| compound | space group | system | method | remark | result |
|---|---|---|---|---|---|
| bare TiSi2(001) in the C54 phase | - | acetic acid adsorbed, 1.57 nm² periodic slab model | transition-state theory on optB88-vdW//r2SCAN+rVV10 | not checked against measurements; includes a rearrangement of the surface; the slab has a lower form | E_a(molecular desorption, 250 °C) in the Arrhenius rate law 2.04 eV; log10(k_des/s⁻¹) for molecular desorption at 150 °C -4.6; log10(k_des/s⁻¹) for molecular desorption at 250 °C 0.1; log10(k_des/s⁻¹) for molecular desorption at 350 °C 3.3; log10(k_des/s⁻¹) for molecular desorption at 450 °C 5.5 |
| pristine W(110) | - | reaction Ru(EtCp)2 → C14H17Ru* + H* (by C-H scission; Ru(EtCp)2 = bis(ethylcyclopentadienyl)ruthenium) at a full inhibitor layer of butanethiol (bound by BuSH → C4H9* + S* + ½ H2; 2.7 per nm²), 1.48 nm² periodic slab model | r2SCAN+rVV10 | an unconfirmed saddle; the inhibitors move aside, over an unknown barrier | reacting C-H distance at the transition state 1.33 Å; reacting H-W distance at the transition state 2.86 Å; reacting C-W distance at the transition state 2.49 Å |
| otherwise H-covered Si(001)-2×1 | - | band of the twist of GeH2 bonded to two Si (mixed with the wag of GeH2 bonded to two Si; one mode per cell) at the reacting site before the step Cl* + H* → HCl(g) (with one atom from each of two neighbouring top atoms that aren't dimerised (GeH-Cl and GeH-H); each site atom also has an outer H), 2.4 nm² cell | r2SCAN+rVV10 | - | band composition (share of the assigned motion) 78 % |
| alpha-Al2O3 | - | Ga incorporated on the Al sublattice paired with C incorporated on the O sublattice, charge +2, C1 symmetry, atom: the defect's C, with 2 O, 1 Ga and 2 Al as neighbours | r2SCAN meta-GGA | - | Einstein wavenumber ν̃_E in the stiffest direction with the remaining atoms held fixed 863 1/cm; single-atom vibrational frequency along the axis of intermediate stiffness with all other atoms frozen 727 1/cm; Einstein wavenumber along the softest principal axis (all other atoms fixed) 621 1/cm |
| amorphous InGaZnO4 of low density (5.53 g/cm³) | - | In atom (bonded to 5 O; 3.64 Å from the defect) at interstitial H (charge +1; as a hydroxyl; nearest metals Ga at 2.3 Å, Zn at 2.6 Å, Zn at 2.9 Å, Zn at 3.6 Å and Zn at 3.6 Å) | r2SCAN meta-GGA | such values missed their lab check, which had only other elements; a learned potential made the glass; includes a lasting rearrangement of the glass | C_Q (e²qQ/h) of ¹¹⁵In 175 MHz; asymmetry η_Q of the quadrupole coupling tensor 0.53 |
| amorphous InGaO_x (In/Ga = 1/1) | - | O atom (bonded to 4 In at 2.11 to 2.22 Å), sample 3, generated by quenching, no defect introduced | HSE06 on r2SCAN geometries | such values missed their lab check; a learned potential made the glass | ¹⁷O C_Q 2.55 MHz |
| hydroxylated monoclinic HfO2(-111), with 2.3 terminal OH and 2.3 bridging OH per nm² | - | band of the O-H stretch of OH bonded to Hf (one mode per cell) at the reacting site before the step OH* + CF3COOH → O2CCF3* + H2O, 1.3 nm² cell | r2SCAN+rVV10 | - | ⟨d⟩ of the stretching bonds 0.961 Å; longitudinal interatomic force constant (Cartesian IFC) of the bond 49.7 eV/Å² |
| monoclinic ZrO2 | - | H interstitial, charge -1, C1 symmetry, local vibrational mode: the 2nd highest of 3 | r2SCAN meta-GGA | - | fractional contribution of the defect's hydrogen atom to the kinetic energy of the mode 0.97 |
| bond scission step SiCl2* → SiCl* + Cl* on the Co/Si-terminated (100) facet of CoSi at an initial coverage of 10.2 O* per nm² | - | periodic surface cell of 1.17 square nanometres | r2SCAN+rVV10//rev-vdW-DF2 | the same calculation in rev-vdW-DF2 missed its lab check on clean surfaces' barriers; the layer has a lower arrangement that the search missed; the saddle has no imaginary mode on a rigid slab; the surface itself rearranges; the energy of spin polarization is rev-vdW-DF2's; the layer rearranges into a lower form than its reference; may include a further rebuilding of the surface; the slab's lower magnetic state isn't used | transition-state energy referenced to the vapour-phase reactant -2.74 eV |
| gaseous ZnCl2(CO)⁻ | - | doublet, anion of: carbonyldichlorozinc | ωB97X-D3(BJ) | - | Zn–Cl distance (center to ligand) 2.226 Å; R_Zn–C 2.021 Å; angle C-Zn-Cl 120 degrees; θ(Cl–Zn–Cl) 119 degrees |
| reaction cyclo[CH(SiI2)CHCHCHCH]* → cyclo[CH(SiI)CHCHCHCH]* + I* on Si-terminated NiSi2(111) | - | - | rev-vdW-DF2 | this method missed its lab check | barrier height from the adsorbed reactant to the transition state 0.51 eV |
| amorphous multicomponent oxide with In, Ga and Zn cations in a mole ratio of 2:2:1 | - | O atom (bonded to 2 In and 2 Zn; 3.11 Å from the defect) at interstitial H (charge -1; as a hydroxyl; nearest metals Ga at 2.4 Å, Zn at 2.6 Å, Zn at 2.6 Å, In at 2.8 Å and Ga at 2.9 Å) | r2SCAN meta-GGA | such values missed their lab check; a learned potential made the glass; it may ionize in a larger cell; metals trap two of the electrons, and in HSE06 such forms are almost never as stable as charge +1; the sign means little, as η is near 1 | ¹⁷O C_Q -1.62 MHz; asymmetry η_Q of the quadrupole coupling tensor 0.93 |
| TiO2 in the rutile structure with Hf occupying 1 of the Ti sites in 8 formula units | - | (110)-oriented single-domain C2/m film, biaxial misfit strain u_m = 0%, parent rutile axes ordered a ≤ b, 0 K, fixed-strain boundary conditions | DFT (PBEsol) | the same calculation in r2SCAN+rVV10 missed its lab check; for one orientation of the dopants; undoped rutile TiO2 comes out much too soft | smallest principal value of the zero-frequency dielectric tensor 152; second-largest principal static dielectric constant 242; maximum static dielectric eigenvalue ε_max 338 |
| an isolated pair of neutral Li and Cr atoms | - | lowest electronic state found, spin-unrestricted | scalar-relativistic LDA | unlike r2SCAN's | difference between the numbers of majority- and minority-spin electrons at 0.3 Å 3; difference between the numbers of majority- and minority-spin electrons at 1.2 Å 3 |
| Al(HO2)2(H2O)4⁺ (aq) | - | octahedral, singlet, ligand bound by 2 O, protonated at O ×2; ligand, in any protonation state: peroxide | ωB97M-V/SMD//B3LYP-D4 with 12 explicit outer waters | - | Σq_IAO(outer H2O) 0.38 e |
| BaNi2P4 | I4/mmm | r2SCAN structure | PBEsol + Boltzmann transport with a constant mean free path | the same calculation in r2SCAN missed its lab check | ordinary low-field Hall coefficient R_H for B ∥ a at 295 K (negative for electrons) 3.66 ×10⁻¹⁰ m³/C; weak-field ordinary Hall constant at 295 K for a c-axis field (positive if hole-like) 4.79 ×10⁻¹⁰ m³/C; low-field ordinary Hall constant at 295 K, averaged over field directions (positive if hole-like) 4.04 ×10⁻¹⁰ m³/C |
| undercoordinated Si atom (two bonds to Si, one to O, one dangling) near the boundary between the Si(001) substrate and its HfO2-on-nitrided-SiO2 dielectric | - | 0.4 Å into the Si from interface 1, the upper (001) face of Si against SiO2, total charge 0, reaction: Si• + H2 → Si-H + H | LC-ωPBE + transition-state theory with a kT/h prefactor | one path at one site in one model; the released atom ends up bonded, not free; the same calculation in HSE06 missed its lab check | log10 k_f (k_f in s⁻¹, ZPE-corrected) at 125 °C 4.2; log10 k_f (k_f in s⁻¹, ZPE-corrected) at 400 °C 8.0 |
| BH2 adsorbed on Cl-precovered Rh(111) with 7.0 Cl atoms per nm² | - | periodic surface cell of 1.01 square nanometres | rev-vdW-DF2 | - | net charge of the adsorbed species by Bader analysis 0.20 e; adsorption-induced work function change 0.03 eV; top harmonic vibrational frequency of the adsorbed species 2541 1/cm |
| amorphous In-Ga-Zn oxide (In:Ga:Zn = 1:1:4) | - | O atom (neighbours Zn at 1.96 Å (which has 4 O), Zn at 2.04 Å (5 O), In at 2.07 Å (5 O), Zn at 2.08 Å (4 O); 2.49 Å from the defect) at interstitial H (charge -1; as H on metal; nearest metals Ga at 1.5 Å, Ga at 2.3 Å, Zn at 2.5 Å, Zn at 3.0 Å and Ga at 3.1 Å) | LAK on r2SCAN geometries | such values missed their lab check; a learned potential made the glass; usually not the lowest form at this charge | ¹⁷O C_Q 3.59 MHz; asymmetry η_Q of the quadrupole coupling tensor 0.59 |
| transition state 2 of the aqueous Si(NH2)2F-NH2 + HF reaction (Si-N cleavage, silicon nitride cluster model) | - | 3 further explicit waters, etchant at 1 mol/L, associative path; at this point: Si-N breaks | B3LYP-D4/C-PCM | - | silicon–nitrogen separation along the bond to the leaving group 3.089 Å; magnitude of the imaginary wavenumber 75 1/cm |
| rutile TiO2 with 1 Al for Ti and 1 interstitial H in 8 formula units | - | lowest arrangement found, (110) film clamped to the lattice of MoO2, space group P1, the ideal rutile cell's axes a ≤ b | PBEsol on r2SCAN+rVV10 geometries | not checked against measurements | mean Born effective charge Z*_aa of Al 3.38 e; average Z*_bb(Al) 3.36 e; average c-axis Born charge of aluminum 3.86 e; mean Born effective charge Z*_aa of Ti 5.07 e; average Z*_bb(Ti) 5.31 e; average c-axis Born charge of titanium 6.84 e |
| gas-phase dissociation MoOCl(OtBu) → MoO(OtBu) + Cl | - | - | ωB97M-V//ωB97X-D3(BJ) | not checked against measurements | bond cleavage energy at 0 K 4.37 eV |
| reaction Sc(MeCp)3(g) + 3 AlH3(N(CH3)3)(g) → Al3Sc(s) + 3 cyclo[C(CH2)CHCHCHCH](g) + 3 N(CH3)3(g) + 6 H2(g) | - | - | optB88-vdW//rev-vdW-DF2 | this method missed its lab check, putting depositions too far uphill | electronic energy of reaction 6.05 eV; free energy of reaction, ΔG_r, at 200 °C and a partial pressure of 1 bar for each gas 0.45 eV; free energy of reaction, ΔG_r, at 300 °C and a partial pressure of 1 bar for each gas -0.57 eV; free energy of reaction, ΔG_r, at 400 °C and a partial pressure of 1 bar for each gas -1.60 eV |
| an isolated pair of neutral Na and Tc atoms | - | lowest electronic state found, spin-unrestricted | scalar-relativistic LDA | unlike r2SCAN's | difference between the numbers of majority- and minority-spin electrons at 0.2 Å 2 |